crystal  method  remark  thermochemical threshold E_th(0 K) [eV]
the gas-phase ion-pair formation e⁻ + ZnEt(OtBu) → Zn(OtBu)⁻ + C2H5⁺ + e⁻  ωB97M-V//ωB97X-D3(BJ)  not checked against measurements  9.27